1. vacuum-separated Hf0.5Zr0.5O2 (110) slab containing 8 cation planes and constructed from the non-centrosymmetric orthorhombic structure (space group Pca2_1), polar axis c, Hf and Zr in alternate planes, with 1 × (3 O replaced by 2 N) on each face per 37 Å² cell: r2SCAN+rVV10 (remark: not checked against measurements; the k-mesh can miss a band edge) electron affinity χ referenced to the bulk CBM on the side with the higher vacuum level 1.43 eV, electron affinity χ of the lower-E_vac face, referenced to the bulk conduction band minimum 1.08 eV
2. a free-standing (110) film of 4 cation layers cut from rutile (P42/mnm) TiO2, 2×1 cell, with 2 × (O added as a peroxide) on each face per 38 Å² cell: one-shot HSE06 on r2SCAN+rVV10 orbitals and geometries (remark: not checked against measurements; one-shot gaps come out too wide in this compound; the k-mesh can miss a band edge) average bulk-based EA of the two surfaces 4.61 eV
3. a free-standing (111) film of 5 cation layers cut from monoclinic (P21/c) HfO2, with 1 × (O replaced by 2 F) on each face per 49 Å² cell: one-shot HSE06 on r2SCAN+rVV10 orbitals and geometries (remark: not checked against measurements; the k-mesh can miss a band edge) average bulk-based EA of the two surfaces 3.02 eV
4. unsupported 2-cation-layer ZrO2 (110) slab cleaved from the centrosymmetric orthorhombic Pbcn phase, indexed on a 5.0 × 5.6 × 5.2 Å cell, bare, held to its symmetry: HSE06 on r2SCAN+rVV10 geometries (remark: not checked against measurements; the Pbcn crystal isn't quite a minimum; keeps its phase only while its symmetry is held; the k-mesh can miss a band edge) average bulk-based EA of the two surfaces 1.15 eV
5. freestanding ZnO thin film with (11-20) orientation and 10 cation layers derived from the wurtzite structure (P63mc), with 1 × (O added as a peroxide) on each face per 29 Å² cell: r2SCAN+rVV10 (remark: not checked against measurements; the k-mesh can miss a band edge) average bulk-based EA of the two surfaces 5.50 eV
6. a free-standing (0001) film of 8 cation layers cut from layered hexagonal (P63/mmc) GaN, indexed on a 3.3 × 3.3 × 4.7 Å cell, bare: r2SCAN+rVV10 (remark: not checked against measurements; the k-mesh can miss a band edge) average bulk-based EA of the two surfaces 3.16 eV
7. free-standing α-Ga2O3(01-12) thin film (corundum, R-3c, 3 cation layers), indexed on a 5.0 × 5.0 × 13.4 Å cell, bare: r2SCAN+rVV10 (remark: not checked against measurements; the k-mesh can miss a band edge) electron affinity χ referenced to the bulk CBM on the side with the higher vacuum level 5.07 eV, electron affinity χ of the lower-E_vac face, referenced to the bulk conduction band minimum 3.68 eV